{"compound": "S diffusion along the Σ5 (001) twist grain boundary in fcc Rh", "method": "DFT-r2SCAN", "remark": "this method missed its lab check", "energy of the substitutional S above the most stable state of S there [eV]": 0.00, "energy of the pair of substitutional S and a vacancy on Rh sites above the most stable state of S there [eV]": 0.73, "energy of the S interstitial or interstitialcy above the most stable state of S there [eV]": 0.16}
{"compound": "cluster of 2 In atoms on Pt(111)", "system": "lowest in energy among the flat-lying isomers", "method": "r2SCAN+rVV10", "remark": "the program warned about an electronic state", "shortest In-In distance within the cluster [Å]": 3.54, "shortest distance to a surface Pt atom [Å]": 2.71, "net Bader charge on the cluster [e]": 1.21, "net Hirshfeld spin moment on the cluster [μB]": 0.0, "adhesion energy against the free cluster frozen in this shape (positive if bound) [eV]": 7.05}
{"compound": "Ru(C2H5)Cp(CO)2 adsorbed on Ru(10-15) precovered with 4.1 C2H5 per nm²", "system": "slab area 1.69 × 10⁻¹⁴ cm² per cell", "method": "optB88-vdW//rev-vdW-DF2", "remark": "the same calculation in rev-vdW-DF2 missed its lab check on clean surfaces", "adsorption energy (negative if bound) [eV]": -1.92}
{"compound": "polar orthorhombic (Pca21) Hf0.75Zr0.25O2 with Gd on 12.5% of the cation sites and compensating vacancies on 3.12% of the O sites", "system": "stress-free, one quasi-random Hf21Zr7Gd4O62 cell, single domain, axis 1 the long one and 3 along the polarization as counted from fluorite", "method": "r2SCAN+rVV10", "clamped-ion piezoelectric constant e33 [C/m²]": 0.50, "internal-strain part of the piezoelectric constant e33 [C/m²]": -1.34, "clamped-ion elastic constant C33 [GPa]": 424}
{"compound": "pristine Mo(110)", "system": "band of the antisymmetric C-H stretch of CH3 bonded to Ga and Mo (one mode per cell) at the reacting site after the step GaMe3 → GaMe2* + Me*, computational cell 1.1 nm² in area", "method": "DFT-PBEsol", "remark": "not checked against measurements; the product may have lower forms", "infrared intensity (per cell, field normal to the surface) [km/mol]": 0.1}
{"compound": "zinc-blende InP", "space_group": "F-43m", "system": "interstitial P, charge +1, Cs symmetry, further mode above the host's phonon bands: the highest of 3, largest on a P with 4 In as neighbours", "method": "DFT-r2SCAN", "harmonic wavenumber [cm-1]": 351}
{"compound": "α-cristobalite SiO2(101) surface with 4.9 single silanol groups per nm²", "system": "N atom (in C4H11N2Sb; bonded to 2 C and Sb; accepting an H bond from O) of the adsorbed product of the step O-Sb(NMe2)2* + H → O-Sb(NMe2)(NMeCH2)* + H2 (earlier: Sb(NMe2)3 binds at O-H and loses NMe2 as HNMe2), adsorbed at a surface density of 0.61 × 10¹⁴ per cm²", "method": "r2SCAN on r2SCAN+rVV10 geometries", "remark": "the product may have lower forms", "Bader charge of N (ground state) [e]": -1.24}
{"compound": "Ge(100)-(2×1):Br with one Br per dimer atom", "system": "etch step (*Ge)2(*GeBr)GeBr + H2O(g) + H2O(g) → (*Ge)2(*GeBr)Ge(OH) + HBr(g) + H2O(g) (H2O replacing Br, with a second H2O as the proton's relay), simulation box with 1.28 nm² in-plane area", "method": "transition-state theory on rev-vdW-DF2//r2SCAN+rVV10", "remark": "r2SCAN+rVV10 missed its lab check on barriers; the products lie above the transition state; the saddle may be that of another motion", "log10 of the rate constant of crossing the barrier in s⁻¹ (from the adsorbed state, 25 °C)": -5.1, "log10 of the rate constant of crossing the barrier in s⁻¹ (from the adsorbed state, 250 °C)": 1.8, "log10 of the rate constant of crossing the barrier in s⁻¹ (from the adsorbed state, 600 °C)": 5.4}
{"compound": "adsorbate-free RuO2(110)", "system": "ordered monolayer of the sulfonic acid C6H6O3S (R-SO3H → RSO3* + H*, R = phenyl, H* on a surface anion), 5.1 molecules/nm², 2 per cell", "method": "rev-vdW-DF2", "remark": "this kind of calculation missed its lab check; r2SCAN+rVV10's magnetism here may be an artefact; such changes were mostly too negative; not every molecule is bonded to the surface; without spin, though the layer may be magnetic", "change in work function on coating [eV]": 0.73}
{"compound": "amorphous mixed oxide of indium, gallium and zinc in the atomic proportions 2:1:3", "system": "In atom (with a share of the trapped electrons; neighbours O at 2.16, 2.17, 2.25, 2.26 and 2.61 Å; nearest metal Zn at 2.62 Å; 2.06 Å from the defect) at an O vacancy (charge 0; the missing O was bonded to 2 In and 1 Zn; nearest metals Zn at 1.3 Å, In at 2.1 Å, In at 2.2 Å, Ga at 2.9 Å and Ga at 3.0 Å)", "method": "DFT-r2SCAN", "remark": "not checked against measurements; a learned potential made the glass; with the core hole its sign may differ", "initial-state In 1s binding-energy shift (relative to its element's mean in the defect-free film) [eV]": -0.01, "initial-state In 1s binding-energy shift (relative to the same atom without the defect) [eV]": 0.21}
{"compound": "the reaction cyclo[CH(SiI2)CHCHCHCH]* → (Cp)* + SiI2* on Si-terminated Mo5Si3(110)", "method": "RPBE//rev-vdW-DF2", "remark": "not checked against measurements", "reaction energy (each species adsorbed separately) [eV]": 0.16}
{"compound": "gaseous GaFBr", "system": "name: bromofluorogallium", "method": "binary-encounter-Bethe (BEB) theory on G0W0 levels//ωB97X-D3(BJ)", "remark": "this method missed its lab check", "peak total electron-impact ionization cross section [Å²]": 8.15}